First-principles data

The reaction SiH4(g) + Cl* → SiH3* + HCl(g) (exchange with a surface group; the two bonds swap partners) at a surface Si atom on Cl-covered Si(111) (1.15 nm² cell) was studied in r²SCAN+rVV10, where its Si···Si distance at the TS (bond formation) equals 2.59 Å, its TS bond length of the new H-Cl bond equals 1.61 Å, its TS bond length of the scissile Si-H bond equals 1.65 Å, its TS bond length of the scissile Si-Cl bond equals 3.01 Å and its lower bound for the imaginary frequency ν‡ at the saddle point equals 707 cm⁻¹.